{"formula": "VSc3Mg2S8", "sg": "R-3m", "xc": "r2SCAN shifted to the HSE06 gap", "real part of the refractive index at 589 nm with the electric field perpendicular to c": 2.50, "RI at 589 nm (along c)": 2.58}
{"formula": "Mo4BiCs5O16", "sg": "C2/c", "xc": "r2SCAN shifted to the HSE06 gap + spin-orbit coupling", "index of refraction along b at a wavelength of 589 nm": 1.92, "real part of the refractive index at 589 nm with the electric field 6° off the a axis": 1.93, "589 nm index of refraction with vibration direction nearly normal to (001)": 1.94}
{"formula": "TiTl2CsBr6", "sg": "C2/m", "xc": "r2SCAN+U+rVV10 shifted to the HSE06 gap", "n(589 nm) at 29° from c": 1.99, "index of refraction along b at a wavelength of 589 nm": 2.00, "real part of the refractive index at 589 nm with the electric field 52° off the a axis": 2.04}
{"formula": "In2MnBr6Cl2", "sg": "C2/m", "xc": "r2SCAN+U+rVV10 shifted to the HSE06 gap", "index of refraction along b at a wavelength of 589 nm": 1.89, "n(589 nm) at 22° from c": 1.90, "real part of the refractive index at 589 nm with the electric field 17° off the a axis": 1.98}
{"formula": "C12H10Cl2N2", "sg": "P-1", "xc": "r2SCAN+rVV10 shifted to the HSE06 gap", "refractive index at 589 nm in a direction 21° from the b axis": 1.59, "real part of the refractive index at 589 nm with the electric field 32° off the a axis": 1.89, "n(589 nm) at 26° from c": 2.25}
{"formula": "HgBaK2Cl6", "sg": "R3", "xc": "r2SCAN+rVV10 shifted to the HSE06 gap", "real part of the refractive index at 589 nm with the electric field perpendicular to c": 1.73, "RI at 589 nm (along c)": 1.71}
{"formula": "VRaN2", "sg": "Cmce", "xc": "r2SCAN shifted to the HSE06 gap", "refractive index along the a axis at 589 nm": 2.38, "index of refraction along b at a wavelength of 589 nm": 3.57, "RI at 589 nm (along c)": 4.59}
{"formula": "C14H14Br2O2Se", "sg": "P-1", "xc": "r2SCAN+rVV10 shifted to the HSE06 gap", "real part of the refractive index at 589 nm with the electric field 34° off the a axis": 1.93, "refractive index at 589 nm in a direction 44° from the b axis": 2.07, "refractive index at 589 nm in a direction 47° from the b axis": 2.33}